Calculated properties

Task: estimate the HSE06 hybrid DFT result for N incorporated on the O sublattice adjacent to Y incorporated on the Hf sublattice in monoclinic HfO₂ (P2₁/c, monoclinic) (remark: the host may rearrange around N_O–Y_Hf(+1)).
Answer: binding energy (positive if they attract) (N_O(+2) + Y_Hf(-1) → N_O–Y_Hf(+1)) 0.56 eV

Q: What does HSE06 hybrid DFT give for Hf incorporated on the Zr sublattice adjacent to an interstitial H atom in monoclinic ZrO₂ (P2₁/c, monoclinic)?
A: The binding energy (positive if they attract) (Fermi level at the host's own trapped hole's level) is 0.01 eV, the binding energy (positive if they attract) (Fermi level at mid-gap) is 0.01 eV, the binding energy (positive if they attract) (Fermi level at the conduction band's bottom) is 0.01 eV and the binding energy (positive if they attract) (between neutral defects) is -0.06 eV.

Task: estimate the PBE0 result for C incorporated on the O sublattice adjacent to Mg incorporated on the Si sublattice in alpha-quartz SiO₂ (P3₂21, trigonal) (remark: C_O–Mg_Si(-4) may not be converged).
Answer: binding energy (positive if they attract) (C_O(-2) + Mg_Si(-2) → C_O–Mg_Si(-4)) -3.93 eV

Q: What does HSE06 hybrid DFT give for W on Hf's site next to a vacancy of Zr in HfZrO4 (Pc) (an ordered alloy) (remark: the host may rearrange around W_Hf–v_Zr(+1); v_Zr(0) can rearrange into a lower defect; the host may rearrange around v_Zr(0); v_Zr can rearrange into a lower defect; a level of W_Hf–v_Zr may be missing)?
A: The binding energy (positive if they attract) (Fermi level at the host's own trapped hole's level) is -0.26 eV.

Task: estimate the PBE0 result for Ga incorporated on the Al sublattice adjacent to Si incorporated on the Al sublattice in theta-Al₂O₃.
Answer: binding energy (positive if they attract) (Ga_Al(0) + Si_Al(+1) → Ga_Al–Si_Al(+1)) 0.03 eV and binding energy (positive if they attract) (Ga_Al(0) + Si_Al(-1) → Ga_Al–Si_Al(-1)) 0.83 eV

Task: estimate the HSE06 hybrid DFT result for Fe incorporated on the Ga sublattice adjacent to Mg incorporated on the Ga sublattice in wurtzite GaN (P6₃mc, hexagonal).
Answer: binding energy (positive if they attract) (Fermi level at the valence band's top) 0.47 eV, binding energy (positive if they attract) (Fermi level at mid-gap) 0.04 eV, binding energy (positive if they attract) (Fermi level at the conduction band's bottom) -0.40 eV and binding energy (positive if they attract) (between neutral defects) 0.47 eV

Task: estimate the r2SCAN meta-GGA result for Al incorporated on the Ga sublattice adjacent to C incorporated on the O sublattice in β-Ga₂O₃ (C2/m, monoclinic) (remark: Al_Ga–C_O(+4) has rearranged away from the named sites).
Answer: binding energy (positive if they attract) (Al_Ga(0) + C_O(+4) → Al_Ga–C_O(+4)) -0.20 eV